[GGA-PBEsol] polar orthorhombic (Pca21) ZrO2 with Y on 6.25% of the cation sites and Ta on 6.25% of the cation sites, stress-free, one quasi-random Zr28Y2Ta2O64 cell (remark: not checked against measurements): cell length a = 5.260 angstrom, lattice constant b = 5.059 angstrom, cell parameter c = 5.079 angstrom
[DFT-LDA] polar Pca2₁ phase of HfO₂ with 3.12 cat.% Mg and compensating vacancies on 1.56% of O sites, (111) film at 0% biaxial strain, one quasi-random Hf31MgO63 cell (remark: not checked against measurements): cell length a = 5.176 angstrom, lattice constant b = 4.982 angstrom, cell parameter c = 5.006 angstrom
[r²SCAN] polar Pca2₁ phase of Hf₀.₅Zr₀.₅O₂ with 6.25 cat.% Sr and compensating vacancies on 3.12% of O sites, (111) film at -2% biaxial strain, one quasi-random Hf15Zr15Sr2O62 cell (remark: not checked against measurements): cell length a = 5.248 angstrom, lattice constant b = 5.035 angstrom, cell parameter c = 5.108 angstrom
[r²SCAN] Al₀.₆₇Sc₀.₃₃N, layered hexagonal, buckling suppressed by constraint, B dopant on 8.33% of cation sites, clamped to the wurtzite phase's (0001) plane at -1% biaxial strain, one quasi-random Al28Sc16B4N48 cell (remark: not checked against measurements): cell length a = 3.215 angstrom, cell parameter c = 4.702 angstrom
[r²SCAN] W-substituted orthorhombic Pca2_1 HfO₂ (W on 12.5% of cation sites) compensated by vacancies on 6.25% of cation sites, stress-free, one quasi-random Hf26W4O64 cell (remark: not checked against measurements): cell length a = 5.300 angstrom, lattice constant b = 5.007 angstrom, cell parameter c = 5.072 angstrom
[r2SCAN+rVV10] Sc-doped zinc-blende GaN (16.7% of cations replaced), stress-free, one quasi-random Ga40Sc8N48 cell: cell length a = 4.552 angstrom
[r2SCAN+rVV10] polar orthorhombic (Pca21) HfO2 with Ce on 6.25% of the cation sites, with the dopants filling adjacent cation planes in turn, normal to the polar phase's b axis, stress-free, Hf30Ce2O64 cell: cell length a = 5.252 angstrom, lattice constant b = 5.047 angstrom, cell parameter c = 5.070 angstrom
[r2SCAN+rVV10] Al₀.₇₅Sc₀.₂₅N, layered hexagonal, buckling suppressed by constraint, Ga dopant on 16.7% of cation sites, clamped to the wurtzite phase's (0001) plane at -3% biaxial strain, one quasi-random Al28Sc12Ga8N48 cell (remark: not checked against measurements): cell length a = 3.131 angstrom, cell parameter c = 4.858 angstrom
[GGA-PBEsol] h-BN-like bulk ZnO (layers kept flat) with 50 cat.% Mg filling consecutive basal planes one at a time, stress-free, Zn24Mg24O48 cell (remark: not checked against measurements): cell length a = 3.466 angstrom, cell parameter c = 4.292 angstrom
[DFT-LDA] TiO₂:Mg,Ta (rutile, 2 Mg_Ti + 4 Ta_Ti in 12 f.u.), lowest arrangement found, stress-free, space group Cmmm, the ideal rutile cell's axes a ≤ b (remark: not checked against measurements): a-axis length = 4.613 angstrom, lattice parameter b = 4.613 angstrom, unit-cell edge length c = 2.993 angstrom, formula unit volume V_fu = 31.85 Å^3, greatest deviation of any interaxial angle from 90° = 0.1 deg
[r²SCAN] B3-type Al₀.₇₅Sc₀.₂₅N with cation-site occupancies of 8.33% Zn and 8.33% Si, stress-free, one quasi-random Al28Sc12Si4Zn4N48 cell (remark: not checked against measurements): cell length a = 4.495 angstrom
[DFT-LDA] rutile-structured TiO₂ with 2 gallium substituted for titanium and 1 missing oxygen atom per 8 formula units, lowest arrangement found, (110) film clamped to the lattice of IrO2, space group P1, the ideal rutile cell's axes a ≤ b (remark: not checked against measurements; for one orientation of the dopants): a-axis length = 4.430 angstrom, lattice parameter b = 4.449 angstrom, unit-cell edge length c = 3.140 angstrom, formula unit volume V_fu = 30.93 Å^3, greatest deviation of any interaxial angle from 90° = 1.8 deg
[r²SCAN] hexagonal wurtzite AlN with a cation-site Ti fraction of 2.08% and an anion-site C fraction of 2.08%, stress-free, one quasi-random Al47TiCN47 cell (remark: not checked against measurements): cell length a = 3.116 angstrom, cell parameter c = 4.979 angstrom
[HSE] polar orthorhombic (Pca21) HfO2 with Al on 3.12% of the cation sites and Ta on 3.12% of the cation sites, stress-free, one quasi-random Hf30AlTaO64 cell (remark: not checked against measurements): cell length a = 5.247 angstrom, lattice constant b = 5.016 angstrom, cell parameter c = 5.050 angstrom
[DFT-LDA] anatase TiO2 with 2 Y for Ti and 1 Mo for Ti in 8 formula units, lowest arrangement found, stress-free, space group P1, the ideal anatase cell's axes a ≤ b (remark: not checked against measurements; the anatase cell is partly reconstructed): a-axis length = 3.688 angstrom, lattice parameter b = 3.780 angstrom, unit-cell edge length c = 10.521 angstrom, formula unit volume V_fu = 36.04 Å^3, greatest deviation of any interaxial angle from 90° = 10.1 deg
[r²SCAN] nickel monoaluminide (Pm-3m, cubic), under a constant hydrostatic tension of 2 GPa: cell length a = 2.871 angstrom [experiment: NiAl (B2, Pm-3m) at ambient pressure: a = 2.887 Å]